| Crystal | Symmetry | System | Functional | Remark | Result |
|---|---|---|---|---|---|
| gas-phase dissociation HfCpF2 → HfF2 + Cp | - | - | PBE0-D3(BJ)//ωB97X-D3(BJ) | not checked against measurements; the spin-orbit correction may lower a closed shell slightly too much | bond dissociation energy at 0 K 4.44 eV |
| single adatom of Au at a step of type A (square microfacet) on Al(111) | - | - | r²SCAN+rVV10 | - | total-energy difference, adatom at the base of the step minus adatom on the terrace -0.860 eV |
| a-Ga₂O₃ | - | Ga atom (neighbours O at 1.87, 1.89, 2.01 and 2.04 Å; H at 1.65 Å; nearest metal Ga at 2.79 Å; 1.65 Å from the defect) at an O vacancy holding one H (charge +1; as H on metal; the missing O was bonded to 3 Ga; nearest metals Ga at 1.8 Å, Ga at 2.0 Å, Ga at 2.9 Å, Ga at 3.0 Å and Ga at 3.4 Å) | r2SCAN meta-GGA | not checked against measurements; a learned potential made the glass; without the cell's charged background, about 0.2 eV higher per unit of positive charge; with the core hole its sign may differ | initial-state Ga 1s core-level binding energy shift relative to the Ga average in the defect-free film 0.21 eV; Ga 1s binding energy shift in the initial-state approximation, relative to the same atom without the defect 0.33 eV |
| t-HfO₂ (101) slab in vacuum (P42/nmc, 6 cation layers) | - | indices referred to a 3.6 × 3.6 × 5.2 Å cell, clean surfaces, 1 Mg substituting for Hf and 1 O vacancy per 45 Å² surface cell, dopants in the second cation layer from the surface | one-shot HSE06 on r²SCAN+rVV10 orbitals and geometries | not checked against measurements; the doped film is only metastable; the k-mesh can miss a band edge | IE (dopant-side face) 7.22 eV; ionisation energy of the far face 7.91 eV; electron affinity of the surface near the dopants 1.97 eV; electron affinity (EA) at the face farther from the dopants 2.65 eV; computed bandgap (counting any surface states) 5.3 eV |
| N-covered NiAl(110) at a coverage of 17.3 N atoms/nm², starting from the clean surface | - | reaction NH3(g) → N(surface) + 3/2 H2(g), A = 0.92 nm² per surface cell | RPBE//r²SCAN+rVV10 | r2SCAN+rVV10 missed its lab check; a rebuilt layer, which a real surface needn't reach | average reaction energy from zero to this coverage 0.87 eV |
| clean β-Si₃N₄(0001) surface | - | surface Si atom (bonded to 3 N, and to C of the adsorbate; 0.3 Å below the adsorbate-free surface's top heavy atom; one of 2 alike) beside intact adsorbed aniline, θ = 0.67 nm⁻² | r²SCAN on r²SCAN+rVV10 geometries | the surface is metastable, as it has a lower form | ground-state Bader charge of Si 2.99 e; Bader charge of Si with the core hole (hole charge included) 2.71 e; highest minus lowest initial-state Si 2p3/2 core-level shift (CLS) among like atoms 0.29 eV |
| H interstitial in amorphous In-Zn-O (In:Zn = 5:1) | - | Δμ = 0 relative to ½H₂, EF = CBM, sample 4 with 174 atoms | DD-PBE0 | a learned potential made the glass; not checked against measurements | formation energy of the most favorable site in the +1 charge state -1.41 eV; formation energy at the most stable site in charge state -1 (hydride only at charge -1) 0.83 eV |
| the gas-phase dissociation NbFCl2⁻ → NbFCl + Cl⁻ | - | - | ωB97M-V//ωB97X-D3(BJ) | not checked against measurements | dissociation energy at 0 K 2.58 eV |
| rhodium | Fm3̄m, cubic | freestanding 1.35-nm-thick (110)-oriented thin film, [11̄0] transport, 10 ML slab, 300 K | RPBE on rescaled r²SCAN geometries | not checked against measurements; functionals differ widely on its moments | Sharvin conductance per unit width with EF shifted by -0.2 eV 29.6 G₀/nm; Sharvin conductance per unit width with EF shifted by -0.1 eV 30.2 G₀/nm; Sharvin conductance per unit width with EF shifted by +0.1 eV 28.6 G₀/nm; Sharvin conductance per unit width with EF shifted by +0.2 eV 30.9 G₀/nm |
| SiHF₂(GeH₃) + H₂O → SiHF₂(OH) + GeH₄ (in water) | - | undissociated solutes at 1 mol L⁻¹ in pure water, no explicit solvent molecules | ωB97M-V/C-PCM//B3LYP-D4 | checked against only a few measurements | Gibbs free energy of reaction at 25 °C -123.8 kJ/mol |
| a-In-Zn-O (cation ratio In:Zn = 2:1) | - | Zn atom (neighbours O at 1.93, 2.02 and 2.03 Å; H at 1.63 Å; nearest metal Zn at 2.88 Å; 1.63 Å from the defect) at interstitial H (charge -1; as H on metal; nearest metals Zn at 1.6 Å, In at 2.1 Å, In at 3.1 Å, In at 3.6 Å and Zn at 3.6 Å) | LAK ΔSCF on r²SCAN geometries | not checked against measurements; a learned potential made the glass; usually not the lowest form at this charge; without the cell's charged background, about 0.2 eV higher per unit of positive charge | Zn 2p binding energy relative to the average for zinc in the defect-free film -0.20 eV |
| neutral loss of OH on electron ionization of gaseous SbO(OH)₂ (products: SbO(OH)⁺ + OH + 2 e⁻) | - | - | PBE0-D3(BJ)//ωB97X-D3(BJ) | not checked against measurements | 0 K thermochemical threshold energy 11.56 eV |
| the gas-phase dissociative electron attachment e⁻ + SiF2(NiPr2) → SiF2⁻ + NiPr2 | - | - | r²SCAN-D4//ωB97X-D3(BJ) | not checked against measurements | 0 K thermochemical threshold energy 1.61 eV |
| otherwise H-covered Ge(110) | - | reaction SiH2CH3* → SiH* + CH4(g) (elimination from an adsorbed fragment; the group's CH3 leaves with one of its own H atoms) at two bonded surface atoms (Ge-SiH2CH3 and Ge-H), 1.36 nm² cell | r²SCAN+rVV10 | not checked against measurements | ΔE_rxn (separated products) 1.80 eV; surface reaction energy excluding product desorption 1.67 eV; product desorption energy 0.13 eV |
| amorphous In-Ga-Zn oxide (In:Ga:Zn = 2:1:3) | - | O atom (bonded to 1 Ga and 3 Zn; 3.37 Å from the defect) at interstitial H (charge +1; as a hydroxyl; nearest metals Zn at 2.5 Å, Zn at 2.5 Å, In at 2.7 Å, Zn at 2.7 Å and In at 3.0 Å) | LAK on r²SCAN geometries | such values missed their lab check; a learned potential made the glass; the sign means little, as η is near 1 | C_Q (e²qQ/h) of ¹⁷O -2.03 MHz |
| amorphous InGaZnO_x (In/Ga/Zn molar ratio 1/3/2) | - | Zn atom (bonded to 4 O; 3.29 Å from the defect) at an O vacancy (charge 0; the missing O was bonded to 3 Ga; nearest metals Ga at 1.4 Å, Ga at 1.6 Å, Ga at 3.3 Å, Zn at 3.3 Å and Zn at 3.3 Å) | LAK on r²SCAN geometries | such values missed their lab check; a learned potential made the glass; the sign means little, as η is near 1 | ⁶⁷Zn quadrupole coupling constant (C_Q) 24.4 MHz |
| IGZO | P2/m, monoclinic | pair made of an oxygen self-interstitial and an oxygen self-interstitial (Oᵢ–Oᵢ), cation-ordered cell, minimum-energy defect configuration for every charge state | HSE06 hybrid DFT | the pair may not be bound; not checked against measurements | (2-/0) charge transition level above the VBM 2.51 eV; d(ET − EV)/dp, 0/-2 level -10 meV/GPa; pressure coefficient of the (0/-2) transition level relative to the conduction band, as depth below the CBM 33 meV/GPa |
| disilicon dinitride oxide | Cmc2₁, orthorhombic | substitutional sulfur impurity at the nitrogen site (SN) | r2SCAN meta-GGA | - | Bader charge of the S atom in charge state +1 -1.54 e; Bader charge of the S atom in charge state -1 -1.43 e; Bader charge of the S atom in charge state -2 -1.32 e; Bader charge of the S atom in charge state -3 -1.33 e |
| Rh2Si | Pnma | (011) surface, outer planes as cut: Rh2/Rh2/Si2/Si2 at depths of 0.0/0.9/1.1/2.1 Å, axes: 5.5 × 3.9 × 7.4 Å | rev-vdW-DF2 | not checked against measurements | electron work function 4.7 eV |
| interstitial O at the asymmetric 52.2° grain boundary (3 -4 0)/(2 -11 10) (Σ75) in bcc Mo | - | site ranked 104 of 142 from the most stable by a learned potential, 0.67 solute atoms per nm² | r2SCAN meta-GGA | - | shortest O–Mo interatomic distance 1.99 angstrom; q_Bader(O solute) -1.25 e; Voronoi polyhedron volume of the O impurity 10.5 Å3 |
| dysprosium oxide | Ia3̄, cubic | interstitial phosphorus atom (Pᵢ) | DD-RSH-CAM | - | dNN(P–O) at q = +5 1.52 angstrom; dNN(P–O) at q = +3 1.59 angstrom; dNN(P–O) at q = +1 1.64 angstrom; dNN(P–O) at q = -1 1.90 angstrom; dNN(P–Dy) at q = -3 2.47 angstrom |
| the reaction Mo(NH3)Br4* → MoBr4* + NH3* on Mo/N-terminated β-Mo2N(001) | - | - | optB88-vdW//rev-vdW-DF2 | the same calculation in rev-vdW-DF2 missed its lab check; no saddle was found on the path | barrier along the proposed path, relative to the adsorbed reactant 1.21 eV |
| V_O in an a-Al₂O₃ stack with Mo(110) electrodes on both sides and 6.2 excess O/nm² | - | amorphous Al₂O₃ region, 3.9 Å away from the last atomic plane of the electrode at interface 2, bonded to 3×Al, 8.9×10¹³ cm⁻² | r2SCAN meta-GGA | one site in one model; includes a wider rearrangement of the stack; not checked against measurements | formation energy at the Fermi energy of the electrode, using the O₂ molecule as the chemical potential reference 5.64 eV; E_scav(O), this site → interstitial in the electrode interior (negative = exothermic) 4.50 eV; energy cost of taking O from this site to the nearer interface (negative = energy gain) 1.53 eV |
| dehydrated a-SiO₂ surface carrying free OH groups (1.4 per nm²) alongside strained, exposed Si atoms | - | surface Si atom (bonded to 4 O, and to O of the adsorbate; 1.5 Å below the adsorbate-free surface's top heavy atom) beside intact adsorbed MeSO3H, θ = 0.69 nm⁻² | HSE06 ΔSCF on r²SCAN+rVV10 geometries | its lab check passed, but had no case like this; one small patch, and a learned potential made the glass; the surface is metastable, as it has a lower form; at best metastable, as a reacted form is lower | Si 2p3/2 binding energy (referenced to the vacuum level of the adsorbate-free surface, calibrated to one measured line) 109.60 eV; XPS chemical shift of Si 2p3/2 from the substrate component 0.75 eV |
| tungsten carbide | P6̄m2, hexagonal | freestanding 1.28-nm-thick (0001)-oriented thin film, 9 atomic layers thick, W-terminated top and bottom, current in the [11̄00] direction at 300 K | PBEsol on rescaled r²SCAN geometries | not checked against measurements | Sharvin conductance per unit width with EF shifted by -0.2 eV 7.90 G₀/nm; Sharvin conductance per unit width with EF shifted by -0.1 eV 7.50 G₀/nm; Sharvin conductance per unit width with EF shifted by +0.1 eV 6.84 G₀/nm; Sharvin conductance per unit width with EF shifted by +0.2 eV 6.66 G₀/nm |
| gas-phase reaction TaCl4(OtBu) → TaCl4(OH) + Me2C=CH2 | - | - | PBE0-D3(BJ) | not checked against measurements | reaction enthalpy at 298 K 100.5 kJ/mol; entropy change of the reaction at 298 K and 1 bar 180 J/(mol K) |
| (0001) face of bare ruthenium | - | ordered monolayer of the carboxylic acid C7H6O2 (R-COOH → RCOO* + ½ H2, R = phenyl), packing density 4.54 molecules/nm², 2 per supercell | BEEF-vdW on rev-vdW-DF2 geometries | not checked against measurements | reaction energy per molecule relative to the uncoated surface and gas-phase molecules (negative = favorable) -1.21 eV; Φ_bare 5.23 eV |
| a-In-Zn-O (cation ratio In:Zn = 1:1) | - | hydroxyl's O at interstitial H (charge -1; with two electrons trapped on metals) | r²SCAN ΔSCF | a learned potential made the glass; without the cell's charged background, about 0.2 eV higher per unit of positive charge; most sites may ionize in a larger cell; some sites aren't minima in HSE06; most sites include a lasting rearrangement of the glass; most sites are probably less stable than at charge +1 | O 1s BE shift vs. the defect-free film's O mean (average of 16 sites) 1.06 eV; O 1s core-level binding energy shift relative to the O average in the defect-free film (minimum over 16 sites) 0.10 eV; XPS binding-energy shift of O 1s from the oxygen average in the defect-free film (highest value among 16 sites) 1.78 eV; O 1s core-level binding energy shift relative to the O average in the defect-free film, averaged over the 6 sites bonded to 2 In and 1 Zn 1.00 eV; mean O 1s binding energy of the 5 sites bound to 3 In minus that of all O atoms in the defect-free film 1.37 eV |
| interstitial H in amorphous In-Ga-Zn-O with an In:Ga:Zn atomic ratio of 5:1:3 | - | q = +1, hydroxyl site: O coordinated by In (2.12 Å), In (2.25 Å), In (2.44 Å), next O 1.46 Å away from H | r2SCAN meta-GGA | a learned potential made the glass; this method's wavenumbers just missed their lab check | ω(O-H), harmonic stretch 2246 cm-1; R_O-H 1.042 angstrom; net Bader charge of H 0.62 e |
| H-covered Si(001)-2×1 | - | reaction Si2H6(g) + H* → Si2H5* + H2(g) (exchange with a surface group; the molecule's Si atom gives one of its own H atoms to the leaving group, and takes the surface's) at a surface Si atom, 2.36 nm² cell | HSE06-D3(BJ)//r²SCAN+rVV10 | not checked against measurements | adsorption energy before reaction (negative if bound) -0.53 eV; overall reaction energy, from separated reactants to separated products -0.49 eV; energy of the adsorbed products relative to the separated reactants, before desorption -0.57 eV; product desorption energy 0.08 eV |
| antipolar orthorhombic (Pbca) Hf₀.₅Zr₀.₅O₂ co-doped with 6.25 cat.% Ca and 12.5 cat.% Nb | - | no applied stress, one SQS realization with cell contents Hf₁₃Zr₁₃Nb₄Ca₂O₆₄ | DFT (PBEsol) | not checked against measurements | E − E_Pca2_1 -12.5 meV per formula unit |
| O at the coincidence interface of Mo(110) with O-terminated α-quartz SiO2(0001) | - | most stable interstitial site, one solute atom per 1.19 nm², matched at 17:6 surface cells, rotated by 4.7°, SiO₂ strained by -0.9% and -4.3% | r2SCAN meta-GGA | not checked against measurements; an idealized interface, with no sites tried inside the SiO2; the partner has distorted | solute segregation energy, referenced to an interstitial site in bulk Mo (negative values favour segregation) -3.41 eV |